{"formula": "Zn2SnO4", "sg": "P4122", "case": "Co on Sn's site", "xc": "HSE06 hybrid DFT", "remark": "this charge state isn't settled", "distance between Co and its nearest neighbor O in the +3 charge state [Å]": 1.77, "Δr(Co) from the lattice site, q = +3 [Å]": 0.33, "distance between Co and its nearest neighbor O in the 0 charge state [Å]": 1.86, "Δr(Co) from the lattice site, q = 0 [Å]": 0.05, "distance between Co and its nearest neighbor O in the -1 charge state [Å]": 1.92, "Δr(Co) from the lattice site, q = -1 [Å]": 0.06}